PBEsol predicts that GaY2BSb4 in Pm has a formation enthalpy of -0.30 eV per atom.